{"compound": "gas-phase reaction BMe2Cl → BMe2 + Cl", "method": "a collision-limit estimate on ωB97M(2)//PBE0-D3(BJ)", "remark": "not checked against measurements", "log10 of an upper bound on the high-pressure rate constant in s⁻¹ (200 °C)": -40.4, "log10 of an upper bound on the high-pressure rate constant in s⁻¹ (300 °C)": -30.3, "log10 of an upper bound on the high-pressure rate constant in s⁻¹ (400 °C)": -23.2}
{"compound": "surface reaction IrI₂* → IrI* + I* on the Si-terminated IrSi(011) surface (axes b < a < c)", "method": "RPBE//rev-vdW-DF2", "remark": "this method puts whole depositions too far uphill", "reaction energy (each species adsorbed separately) [eV]": -0.12}
{"compound": "N dangling bond (backed by two Si) near the interface of SiO2 on Si3N4 (model 2)", "system": "0.9 Å from interface 2 on the amorphous Si₃N₄ side", "method": "DFT-r2SCAN", "remark": "one site in one model; the glass itself may hold the carrier; the same calculation in HSE06 missed its lab check", "transition level above valence band of amorphous Si3N4 (0/-1) [eV]": 0.48}
{"compound": "MnP-type NiSi", "space_group": "Pnma", "system": "diffusion of the Zn_Ni-V_Ni complex, path: the lowest for long-range travel along one line", "method": "DFT-r2SCAN", "remark": "a rival form or path lies close; not checked against measurements", "lowest principal value of the saddle's elastic dipole less the ground state's orientation average (positive if it expands the crystal) [eV]": 3.0, "middle principal value of the saddle's elastic dipole less the ground state's orientation average (positive if it expands the crystal) [eV]": 4.9, "highest principal value of the saddle's elastic dipole less the ground state's orientation average (positive if it expands the crystal) [eV]": 17.7}